DFT results

compound & space group & case & method & remark & result \\
\hline
amorphous InGaZnO_x (In/Ga/Zn molar ratio 10/1/1) & - & O atom (bonded to 4 In; 3.20 Å from the defect) at interstitial H (charge -1; as H on metal; nearest metals In at 1.8 Å, Zn at 2.2 Å, In at 2.8 Å, In at 3.2 Å and In at 3.2 Å) & r²SCAN & not checked against measurements; a learned potential made the glass; usually not the lowest form at this charge; includes a lasting rearrangement of the glass; without the cell's charged background, about 0.2 eV higher per unit of positive charge; with the core hole its sign may differ & initial-state contribution to the O 1s binding energy shift from the average over O atoms in the defect-free film 0.32 eV; initial-state O 1s core-level binding energy shift relative to the same atom in the defect-free structure -0.07 eV \\
O vacancy near an interface of the Al-doped HfO$_{2}$/SiO$_{2}$ bilayer on Si(001) & - & 0.8 Å into the amorphous SiO2 from interface 2, the first interface of SiO2 with HfO2, total charge 0, reaction: Si-Si + H2O → Si-OH + H-Si & HISS & one path at one site in one model; an end point may not be fully relaxed; may include a change elsewhere in the stack; not checked against measurements & E$_{IS}$ relative to neutral site + H$_{2}$O(g) 0.20 eV; saddle-point energy relative to the neutral site and H$_{2}$O at infinite separation 1.99 eV; energy of the final state with respect to the neutral site plus free H$_{2}$O -1.19 eV \\
InN:S (P6_3mc, N_S = 8.9×10²⁰ cm⁻³, substitutional on 2.78% of the N sublattice) & - & without spin-orbit coupling, periodic arrangement of neutral dopant atoms, undoped bulk r2SCAN cell dimensions & HSE06 on r2SCAN geometries & this method missed its lab check & electron optical mass parallel to c for the rigid-band host at equal carrier concentration 0.361 m0; optical effective mass normal to c of the undoped host at the same electron density in the rigid-band approximation 0.396 m0 \\
Ge2 Pt1 Y1 & Immm, no. 71 & r2SCAN-relaxed structure, a < b < c & r2SCAN+SOC & - & Fermi velocity averaged over the Fermi surface 5.75 ×10⁵ m/s \\
Al4 As1 Sb3 & P$\bar{4}$3m, no. 215 & P interstitial, atomically ordered alloy & r2SCAN+rVV10 with HSE06 band edges & a lower state may be missing & no-phonon line energy for electron trapping by the defect in charge state +1 0.77 eV; reorganization energy for electron capture by the q = +1 defect 0.79 eV \\
rutile GeO2 & P42/mnm & Au on Ge's site, net spin 1 μB at charge 0 and 2 μB at charge -1 & r²SCAN & such barriers missed their lab check, and real ones can be far lower & height of the crossing point above the initial-state minimum in the configuration coordinate diagram, electron capture at q = 0 0.05 eV; nonradiative electron capture barrier in the Marcus approximation, charge state 0 before capture 0.05 eV; Marcus barrier for hole capture in charge state -1 0.18 eV \\
the reaction H2O2* → OOH* + H* on Ir(111) precovered with 1.9 (MeCp) per nm² & - & 1.61 nm² cell & r2SCAN+rVV10//rev-vdW-DF2 & the same calculation in rev-vdW-DF2 missed its lab check on clean surfaces' barriers; any barrier to entering the layer is left out & apparent activation energy relative to the gas-phase reactant -0.39 eV \\
Au & Fm$\bar{3}$m, no. 225 & B interstitial, B$_{2}$H$_{6}$/H$_{2}$ atmosphere at 1 bar per gas, in the absence of compound formation & PBEsol on rescaled r2SCAN geometries & the same calculation in r2SCAN missed its lab check on heats of solution & log₁₀ c$_{eq}$ (dissolved B atoms per host atom, T = 100 °C) -14.1; log₁₀ c$_{eq}$ (dissolved B atoms per host atom, T = 400 °C) -5.5 \\
perovskite polymorph of NaTaO$_{3}$ & - & (111) film at 0% biaxial strain, space group Pnma, pseudocubic axes a ≤ b ≤ c & GGA-PBEsol & the same calculation in r2SCAN+rVV10 missed its lab check; functionals give different space groups; r2SCAN+rVV10 missed a lab check of how strain shifts anatase's soft mode; the soft mode is very sensitive to the pseudopotentials & polar soft-mode frequency ω$_{SM}$ along a 86 cm⁻¹; b-axis soft-mode frequency 86 cm⁻¹; soft-mode frequency along the c axis 93 cm⁻¹; relative contribution of the soft mode to the lattice dielectric constant along a 0.81; soft-mode fraction of the ionic dielectric constant along b 0.81; Δε$_{soft}$/ε$_{ion}$ along c 0.91 \\
Al1 Co1 & Pm$\bar{3}$m, no. 221 & isolated [110] nanowire with a diameter of 1.74 nm, made, 84-atom Al$_{42}$Co$_{42}$ repeat unit & GGA-PBEsol & not checked against measurements & formation energy per atom relative to the parent bulk crystal at 0 K 0.476 eV per atom; excess energy per unit nominal surface area at 0 K 2.94 J m⁻² \\
h-BN & - & complex formed by an Al dopant on a B site and a Be dopant on a B site, at the measured lattice, charge +1, spin 1, about C1 symmetry, nucleus: N with 2 B at 1.42 Å and 1 Be at 1.55 Å, 2.54 Å from the atom with the most spin & HSE & - & ¹⁴N principal hyperfine coupling constant (smallest in magnitude) 1.73 MHz; intermediate-magnitude principal value of the ¹⁴N hyperfine tensor 2.68 MHz; largest-magnitude principal value of the ¹⁴N hyperfine tensor 12.0 MHz; part of the ¹⁴N hyperfine constant a$_{iso}$ due to core-electron spin polarization -3.59 MHz \\
Mn at the coincidence interface of Ir(111) with Ti(0001) & - & one solute atom per 1.02 nm², matched at 16:13 surface cells, rotated by 13.9°, Ti strained by 2.7% and 2.7% & r²SCAN & not checked against measurements; an idealized interface, with no sites tried inside the Ti; the interface's composition is only metastable; a lower structure may exist; the conductor would break within itself first & E$_{seg}$^FS, solute from a bulk substitutional site in Ir to the Ir fracture surface (negative = binding) -0.28 eV \\